Formula & Space group & System & Method & Surface energy γ of the (311) face with its energetically favored termination [J/m^2] & Work function Φ of the (311) surface (lowest-energy termination) [eV] \\
\hline
N1 O2 Zr5 & C2/c & face: (3 1 1) & r2SCAN & 1.68 & 3.65 \\